## CoAl3 (Cmcm)
PBEsol results
remark: without LO-TO splitting
highest optical phonon frequency at Γ: 423 cm-1

## Hg2Zn3Se4Te (R3m)
PBEsol results
remark: without LO-TO splitting
highest optical phonon frequency at Γ: 225 cm-1

## Ca2N2S (C2/c), +0.8% [010] uniaxial strain
r2SCAN results
cell parameter a: 13.68 Å
cell length b: 3.955 Å
length of lattice vector c: 6.722 Å
density: 2.664 g/cc
mean distance to the closest neighbouring atom: 1.995 Å
smallest first-neighbour distance of calcium: 2.353 Å

## wolframite-type nickel(II) molybdate, ε_biax = -3% in the (001) plane
r2SCAN+rVV10 results
remark: not the ground state
magnetic moment: 0.33 Bohr magnetons per atom